According to HSE06 on r²SCAN geometries, an O atom (bonded to 2 In and 1 Ga; 1.94 Å from the defect) at an O vacancy (charge +2; the missing O was bonded to 1 In and 2 Ga; nearest metals Ga at 1.9 Å, Ga at 2.0 Å, In at 2.6 Å, In at 3.0 Å and Zn at 3.5 Å) in reduced-density amorphous InGaZnO4 (ρ = 5.24 g cm⁻³) (remark: such values missed their lab check; a learned potential made the glass) has an oxygen-17 quadrupolar coupling C_Q of 5.90 MHz.